Formula  Case  Theory  Remark  ΔBE (W 4f, same atom, with defect minus without) [eV]  Initial-state component of the W 4f CLS vs. the same atom in the defect-free cell [eV]  Screening part of the defect-induced W 4f core-level shift (same atom, with vs. without the defect) [eV]
amorphous HfO2 on monolayer WSe2  W atom (bonded to 1 H at 2.05 Å and 5 Se at 2.50 to 2.53 Å; bonded to the added H; 3.1 Å into the monolayer WSe2 from the other interface) at a Se vacancy with added 2 H (charge +2; 1.3 Å into the monolayer WSe2 from the interface) in a stack  PBEsol ΔSCF on HSE06+D3(BJ) geometries  atoms' shifts narrowly missed their lab check; one small model of the interface  0.52  0.58  -0.06